DFT results

Rh, (110)-oriented film, ≈8 Å thick, Rh → Ni substitution at the outermost Rh sites; rev-vdW-DF2; vacuum work function 4.87 eV
tetragonal NiRuSi4(101) slab (P4/mmm, no. 123), 15.9 Å thick film; DFT-PBEsol; vacuum work function 5.06 eV
trigonal GaInSb2(11-20) slab (P3m1, no. 156), 6.8 Å thick film; r2SCAN+D4; conduction band minimum below the vacuum level 4.37 eV
monoclinic Mg6SeSTe4 (C2/m, no. 12), neutral S self-interstitial, vs. pure elements, 36 atoms/cell; PET-OMAD-S (machine-learned potential); formation energy E_f 0.48 eV
1T-CrTe2, atomically thin sheet, 2-layer slab; DFT (LDA); vacuum work function 5.39 eV
delafossite YCuO2(11-20) slab (R-3m, no. 166), 3.5 Å thick film; r2SCAN+rVV10 (remark: doubtful: it includes the strain energy of another functional's geometry); surface energy 1.09 J/m²
tetragonal Al3CuNiIr (P4mm, no. 99); SevenNet-0 (machine-learned potential) (remark: doubtful: it relaxed to a cell whose proportions differ from the given one's by over 8%); min. optical phonon freq. at Γ (imag. as negative) 61.99 cm-1
orthorhombic NbTaP2 (Imm2, no. 44), neutral Ta-site vacancy, vs. pure elements, 36 atoms/cell; DFT-PBEsol (remark: doubtful: it includes the strain energy of another functional's geometry); formation energy E_f 4.71 eV